Nb cluster of 4 atoms on the Si(111) surface, each top Si site bearing a single CH3, lowest-energy isomer identified, without surface reaction | DFT-PBEsol (remark: the same calculation in r2SCAN+rVV10 missed its lab check; an atom lies within the surface; includes the cost of raising sunken adatoms to the surface; rests on an intact structure that is metastable against reacting with the surface) | energy gain per atom on clustering of isolated adatoms (positive if clustering is favourable) -0.01 eV | detachment energy of one atom to an isolated adatom 1.42 eV
zincblende InP, Mn_{In} center, net magnetization 4 μB (q = 0), 5 μB (q = -1) | HISS (remark: this method missed its lab check) | (0/−) charge transition level above the VBM 0.14 eV | (0/−) charge transition level below the CBM 1.59 eV [lab value: InP (F-43m): defect level above the valence band 230 meV (for Mn, acceptor), defect level above the valence band 0.22 eV (for Mn, acceptor (-/0), substitutional on cation site)]
m-ZrO2, nearest-neighbor Mg_{Zr}–Ge_{Zr} pair, charge -1, spin 1/2, about C1 symmetry, nucleus: O with 1 Ge at 1.85 Å and 1 Zr at 2.16 Å, with the most spin | DFT-HSE06 (remark: this charge is never the stable one) | isotropic ¹⁷O hyperfine constant A_iso -54.5 MHz | anisotropic part b of the ¹⁷O hyperfine interaction (A∥ = a_iso + 2b) -94.8 MHz | CQ(¹⁷O) 9.26 MHz | ηQ 0.75 | spin-up minus spin-down electron count in the atom's Voronoi cell 0.594 electrons | s-projected spin magnetization within the atom's PAW sphere 0.011 electrons
third transition state in the aqueous cleavage of the Ti-N bond of TiF3-NH2 (a cluster model of the oxidised surface of a nitride of Ti) by H2O2 (keeping its O-O bond), 3 further explicit waters, etchant at 1 mol/L, a path on which the metal first binds the new group; at this point: Ti-N breaks and H transfer | ωB97M-V/SMD//B3LYP-D4 | Ti-N Wiberg bond order (bond to the leaving group) 0.07 | IAO partial charge of the central Ti 1.58 e | partial charge on the leaving nitrogen from intrinsic atomic orbital analysis -0.85 e